Calculated properties

Q: What does r2SCAN give for L21 Co₂TiAl?
A: The rms electron velocity at the Fermi level is 5.49 10⁵ m/s, the plasma energy along the a direction is 3.94 eV, the b-axis plasma frequency is 3.94 eV and the c-axis plasma frequency is 3.94 eV.

Task: estimate the r2SCAN result for intermetallic Y₄Ni₃Ir (Pmm2).
Answer: rms electron velocity at the Fermi level 3.74 10⁵ m/s, plasma energy along the a direction 3.94 eV, b-axis plasma frequency 4.22 eV and c-axis plasma frequency 2.38 eV

Q: What does r2SCAN give for intermetallic Lu₂ScNi₉ (R3m)?
A: The rms electron velocity at the Fermi level is 2.44 10⁵ m/s, the plasma energy along the a direction is 3.14 eV, the b-axis plasma frequency is 3.14 eV and the c-axis plasma frequency is 2.48 eV.

Q: What does r2SCAN give for intermetallic Ir₂Pt (P3̄m1)?
A: The rms electron velocity at the Fermi level is 5.83 10⁵ m/s, the plasma energy along the a direction is 8.65 eV, the b-axis plasma frequency is 8.65 eV and the c-axis plasma frequency is 7.26 eV.

Task: estimate the r2SCAN result for Mg6Ni16Si7 (Fm-3m).
Answer: rms electron velocity at the Fermi level 2.05 10⁵ m/s, plasma energy along the a direction 2.37 eV, b-axis plasma frequency 2.37 eV and c-axis plasma frequency 2.37 eV

Task: estimate the r2SCAN result for intermetallic CrAl₇ (Fm3̄m).
Answer: rms electron velocity at the Fermi level 8.24 10⁵ m/s, plasma energy along the a direction 6.49 eV, b-axis plasma frequency 6.49 eV and c-axis plasma frequency 6.49 eV

Task: estimate the r2SCAN result for intermetallic LuRh₇ (Fm3̄m).
Answer: rms electron velocity at the Fermi level 5.42 10⁵ m/s, plasma energy along the a direction 6.74 eV, b-axis plasma frequency 6.74 eV and c-axis plasma frequency 6.74 eV

Task: estimate the r2SCAN result for intermetallic Zr₂Ir (I4/mcm).
Answer: rms electron velocity at the Fermi level 3.00 10⁵ m/s, plasma energy along the a direction 3.25 eV, b-axis plasma frequency 3.25 eV and c-axis plasma frequency 3.45 eV

Q: What does r2SCAN give for the barium iridium germanide BaIr₃Ge₂ (P6/mmm)?
A: The rms electron velocity at the Fermi level is 7.53 10⁵ m/s, the plasma energy along the a direction is 2.90 eV, the b-axis plasma frequency is 2.90 eV and the c-axis plasma frequency is 7.75 eV.

Q: What does r2SCAN give for ScCoSi (Pnma)?
A: The rms electron velocity at the Fermi level is 1.69 10⁵ m/s, the plasma energy along the a direction is 1.14 eV, the b-axis plasma frequency is 1.52 eV and the c-axis plasma frequency is 1.27 eV.

Task: estimate the r2SCAN result for intermetallic LaCu₁₁Al (C2/m).
Answer: rms electron velocity at the Fermi level 5.35 10⁵ m/s, plasma energy along the a direction 3.53 eV, b-axis plasma frequency 4.49 eV and c-axis plasma frequency 4.65 eV

Task: estimate the r2SCAN result for intermetallic MnRh₄ (I4/m).
Answer: rms electron velocity at the Fermi level 2.58 10⁵ m/s, plasma energy along the a direction 3.66 eV, b-axis plasma frequency 3.66 eV and c-axis plasma frequency 4.13 eV